Computed values

* gas-phase reaction Al(CH3CH(CH2)CH3)2I → Al(CH3CH(CH2)CH3)2 + I: a collision-limit estimate on PBE0-D3(BJ) with Lindemann falloff (remark: not checked against measurements) log10 of the upper limit to the rate constant in s⁻¹ at 300 °C in 100 Pa of N2 -16.1